[RPBE ΔSCF on r2SCAN+rVV10 geometries] clean Cu(100) surface, surface Cu atom (bonded to 9 Cu, and to N of the adsorbate; 0.3 Å above the adsorbate-free surface's top heavy atom; one of 2 alike) beside intact adsorbed HfCp(NMe2)3, at a coverage of 0.99/nm² (remark: its lab check passed, but had no case like this): core-level Cu 2p3/2 binding energy (from the Fermi level, calibrated to one measured line) = 932.51 eV, core-level Cu 2p3/2 binding-energy shift (relative to the substrate's own line) = -0.30 eV
[RPBE//r2SCAN+rVV10] Cl-terminated Ge(111) (one Cl per top Ge atom) with 1.6 Cl per nm² additionally adsorbed, removal of one surface atom as GeCl4(g), cell area 1.25 nm² (remark: not checked against measurements; a rebuilt layer, which a real surface needn't reach; an upper bound): removal energy (at the easiest site found, with any ligands taken from the surface) = -0.66 eV
[HSE06 on r2SCAN geometries] amorphous In-Zn oxide (In:Zn = 1:3), Zn atom (bonded to 4 O; 3.61 Å from the defect) at interstitial H (charge -1; as a hydroxyl; nearest metals Zn at 2.3 Å, Zn at 2.4 Å, Zn at 2.4 Å, In at 2.7 Å and Zn at 2.8 Å) (remark: such values missed their lab check; a learned potential made the glass; it may ionize in a larger cell; metals trap two of the electrons, and in HSE06 such forms are almost never as stable as charge +1; includes a lasting rearrangement of the glass): quadrupole coupling C_Q of ⁶⁷Zn = -16.9 MHz
[HSE06-D3(BJ)//r2SCAN+rVV10] fluorinated alpha-Al2O3(0001), 10.2 F/nm², reaction Al* + 3 F* + 2 CF3COOH(g) → Al vacancy + AlF(CF3COO)2(g) + 2 HF(g) at a top Al atom (originally bonded to 3 F and 3 O), 1.37 nm² cell of a rebuilt version of the surface (remark: r2SCAN+rVV10 missed its lab check on which materials etch; the surface has many rebuilt forms, and lower ones may exist): overall reaction energy per atom removed = 4.49 eV
[rev-vdW-DF2] elementary step CHNH2* + * → NH2* + CH* on Al-terminated Ni2Al3(10-11) (remark: not checked against measurements): reaction energy (each species adsorbed separately) = -2.05 eV
[optB88-vdW on rev-vdW-DF2 geometries] bare Nb(110), ordered monolayer of the carboxylic acid C13H26O2 (R-COOH → RCOO* + ½ H2, R = dodecyl), 4.34 molecules per nm², 1 per cell (remark: not checked against measurements; a carboxylate has bent over, and binds through its carbon too): reaction energy per molecule (from the uncoated surface and the gas, negative if favourable) = -4.50 eV
[DFT-HSE06] diamond cubic Si [Fd-3m], sulfur–gold complex (S_Si–Au_Si), charge 0, spin 1/2, about Cs symmetry, nucleus: Si with 3 Si at 2.32 to 2.34 Å and 1 Au at 2.35 Å, 2.35 Å from the atom with the most spin (remark: the isotropic part lacks core polarization): principal ²⁹Si hyperfine value (smallest in size) = 22.3 MHz, principal ²⁹Si hyperfine value (middle in size) = 23.0 MHz, principal ²⁹Si hyperfine value (largest in size) = 24.6 MHz
[ωB97M-V/SMD//B3LYP-D4] Si-N bond cleavage in Si(NH2)2(OH)-NHSiH3 (silicon nitride cluster model) by the O end of NH2OH in aqueous solution, 3 additional explicit H₂O, etchant at 1 mol L⁻¹, associative reaction path (remark: this method missed its lab check): Gibbs energy of the third intermediate relative to the separated reactants (adduct, 25 °C) = 47.2 kJ/mol